Computed values

With HISS, we obtain for W on In's site in zinc-blende InP [F-43m] (net spin 2 μB at charge +1 and 1 μB at charge 0) (remark: such values missed their lab check) a vertical emission energy if radiative (electron capture at charge +1) of 0.24 eV, a vertical photoionization energy (electron release from charge 0) of 0.45 eV, a vertical emission energy if radiative (hole capture at charge 0) of 1.28 eV and a vertical photoionization energy (hole release from charge +1) of 1.49 eV.
With r2SCAN+rVV10, we obtain for the band of the O-H stretch of OH bonded to Hf (the 3rd highest in wavenumber of 3 such; one mode per cell) at the reacting site before the step Hf-O-H* + AlMe3 → Hf-O-AlMe2* + CH4 (earlier: HfCl4 binds at O-H and loses Cl as HCl, then H2O replaces the grafted group's Cl with OH, releasing HCl (three times)) on hydroxylated α-cristobalite SiO2(101) (single silanols, 4.9 OH/nm²) (1.6 nm² cell) a mean length of the stretching bonds of 0.962 Å and a Cartesian force constant between the bond's two atoms (along the bond) of 49.6 eV/Å².
Calculations on a Pt_{Sc} center in cubic Sc2O3 (on the 24d site with 6 O neighbours at a mean 2.12 Å) with DFT-HSE06 (remark: spin-orbit coupling matters here, and is left out; less sure for a partly filled d or f shell; a charge may not be stable; the carriers may be the host's own; the host's gap may be too narrow) yield a transition level above valence band (+3/+2) of 0.00 eV and a transition level below conduction band (+3/+2) of 5.71 eV.
With PBE0-D3(BJ)/SMD//B3LYP-D4, we obtain for H3O⁺-assisted cleavage of the Sn–O bond by HF in water for the Sn(OH)F2-OSn(OH)3 cluster model of SnO2 (3 further explicit waters, etchant at 1 mol/L, its parts already together, a path on which the metal first binds the new group) (remark: this method missed its lab check; the change with temperature is unreliable; the metal has fewer neighbors than in many solids, so may react far more easily than its film; the metal may hold too few waters; ωB97M-V's barriers on metals are below measured ones; forms with a further bridge, which can be much lower, were left out) a log10 of the Eyring rate per bond in s⁻¹ (80 °C, 1 mol/L of preassociated etchant) of 1.7.
With r2SCAN+rVV10, we obtain for trifluoroacetylacetone (enol) adsorbed on bare monoclinic ZrO2(-111) (coverage 0.75 per nm², intact) (remark: at best metastable, as a reacted form is lower in r2SCAN+rVV10) a net Bader charge on the adsorbate of -0.15 e and a vacuum level shift on adsorption of 0.13 eV.
Calculations on I at a vacancy trap on the Ni sublattice of NiAl [Pm-3m] (I next to 8 Al and 6 Ni) with RPBE on rescaled r2SCAN geometries (remark: not checked against measurements; the lowest interstitial has a host atom off its site, which may take a high barrier to reach; the small cell strains the interstitial, raising its energy) yield a binding energy of interstitial I to the vacancy (positive if they attract, without zero-point energy) of 3.81 eV and a binding energy of interstitial I to the vacancy (positive if they attract, with zero-point energy from r2SCAN) of 3.81 eV.
Calculations on the Ge_{Al}–V_{O} complex in corundum (Al2O3) (net spin 0 μB at charge +3 and 1 μB at charge +2, in a metastable form at charge +2) with DFT-r2SCAN (remark: one charge is never the lowest (negative U); the pair isn't bound at some charges) yield a mass-weighted displacement ΔQ between the charge states (+3/+2) of 2.08 amu^½ Å and a largest displacement of an atom between the charge states (+3/+2) of 0.17 Å.
With DFT-r2SCAN, we obtain for the Mg_{Si}–Ti_{Si} complex in 4H-SiC [P63mc] (4H polytype, charge -2, on the Si site with 4 C at 1.88 to 1.89 Å, atom: Ti with 4 C at 1.91 to 2.04 Å, part of the defect) a Bader charge of Ti (ground state) of 1.74 e.
With G0W0@ωB97X-D3(BJ)//ωB97X-D3(BJ), we obtain for gaseous Ta(NtBu)(NMe2)2 (name: (tert-butylimido)bis(dimethylamido)tantalum) (remark: not checked against measurements) a binding energy of occupied level 19 (counted from the highest, with levels of like energy grouped) of 16.1 eV, a binding energy of occupied level 20 (counted from the highest, with levels of like energy grouped) of 17.1 eV, a binding energy of occupied level 21 (counted from the highest, with levels of like energy grouped) of 20.0 eV, a binding energy of occupied level 22 (counted from the highest, with levels of like energy grouped) of 21.9 eV, a binding energy of occupied level 23 (counted from the highest, with levels of like energy grouped) of 22.1 eV and a binding energy of occupied level 24 (counted from the highest, with levels of like energy grouped) of 22.9 eV.
With LC-ωPBE-D3(BJ)/SMD//B3LYP-D4, we obtain for the aqueous cleavage of the Si-N bond of Si(CH3)3-NHSiH3 (a cluster model of SiCN) by H3PO4 with H3O⁺ (3 further explicit waters, etchant at 1 mol/L, its parts already together, direct path with no adduct) (remark: this method missed its lab check) a Gibbs energy of the reactant complex relative to the separated reactants (25 °C) of -12.1 kJ/mol, a Gibbs energy of the transition state relative to the separated reactants (Si-O forms, Si-N breaks and H transfer, 25 °C) of 20.2 kJ/mol and a Gibbs energy of the product complex relative to the separated reactants (25 °C) of -64.1 kJ/mol.
With r2SCAN-D4//ωB97X-D3(BJ), we obtain for gas-phase silyl group transfer between WO2Cl2 and SiH2Cl2 producing WO2(SiHCl2)Cl and HCl (remark: not checked against measurements) an activation enthalpy at 298 K (from separated reactants, singlet path) of 161.2 kJ/mol.
Calculations on α-MoO3(010) (initially bare) at a coverage of 7.0 HBr/nm² (1.29 nm² cell) with HSE06//r2SCAN+rVV10 (remark: a rebuilt layer, which a real surface needn't reach; the slab may be too thin) yield a highest occupied level of the slab's upper half (relative to vacuum) of -7.83 eV and a lowest unoccupied level of the slab's upper half (relative to vacuum) of -5.90 eV.